Calculated properties

* Nb$_{5}$Al$_{3}$ (I4/mcm), (101) facet, slab thickness = 9.1 Å: vdW-DF3-opt2 density of states within about 0.2 eV of the Fermi energy 0.976 states/eV per atom